With MACE-MPA-0 (machine-learned potential), we obtain for Y3SbS2 [Immm, No. 71] a B_0 of 74 GPa. Calculations on CGe12Si3 [P3m1, No. 156] with r2SCAN meta-GGA yield an atomic volume of 21 A^3/atom. Calculations on In2Ga2P3Bi [Cmm2, No. 35] with DFT (PBEsol) yield a B_0 of 61 GPa. Calculations on Ba2Sr2CuPdO4Se2 [I-4m2, No. 119] with r2SCAN meta-GGA yield an atomic volume of 20 A^3/atom. With DFT (PBEsol), we obtain for BaSrWMoO8 [I-4] a polycrystalline transverse sound velocity of 2.243 km s⁻¹ and a Debye characteristic temperature from elastic data of 300.1 K. With r2SCAN meta-GGA, we obtain for CrMn2Ru [Fm-3m, No. 225] (with the lattice vectors of CrMn2Ni) (remark: doubtful: a control may not isolate what it is meant to, or may not be quite as described) a frequency of the lowest Γ-point optical mode (negative values denote imaginary frequencies) of 173.0 cm⁻¹. With DFT (PBEsol), we obtain for fluorite-type PtIn2 (-1.2% (111) biaxial strain) (remark: without LO-TO splitting) a highest phonon wavenumber at q = 0 (without LO–TO splitting) of 145 cm⁻¹. With PET-OMat-S (machine-learned potential), we obtain for Cu2NiSiSe2Te2 [C2, No. 5] an atomic volume of 23 A^3/atom. Calculations on Mg2PtAg [Fm-3m, No. 225] with HSE06 hybrid DFT yield a mean density of states in a window of roughly ±0.2 eV centred on E_F of 0.261 states/eV per atom and a mean Fermi speed of 12.64 10⁵ m/s. With DFT (PBEsol), we obtain for ordered In0.4Al0.6N [R-3m, No. 166] (ε_[11-20] = +1%, uniaxial) an energy difference ΔE with respect to the unstrained lattice of 1.053 meV per atom and a uniaxial tensile stress (negative in compression) of 3.500 GPa. With r2SCAN meta-GGA, we obtain for CdCo2P2 [I4/mmm, No. 139] an atomic volume of 13 A^3/atom. With r2SCAN meta-GGA, we obtain for YP5 [P2_1/m, No. 11] (ε_[010] = +0.8%, uniaxial) an energy difference ΔE with respect to the unstrained lattice of 0.644 meV per atom and a uniaxial tensile stress (negative in compression) of 1.262 GPa. Calculations on MoTaS2Se2 [P-6m2, No. 187] with r2SCAN+D3(BJ) yield an atomic volume of 20 A^3/atom. With PET-OMat-S (machine-learned potential), we obtain for LaYPtPd [F-43m, No. 216] a polycrystalline longitudinal elastic wave velocity v_l of 3.421 km s⁻¹, a polycrystalline transverse sound velocity of 1.377 km s⁻¹ and a Debye characteristic temperature from elastic data of 162.6 K. With HSE06 hybrid DFT, we obtain for Li3BiSe3S [Cm, No. 8] a heat of formation of -0.8 eV per atom. With BEEF-vdW, we obtain for AuB [I4/mmm] a calculated band gap of 0.0 eV.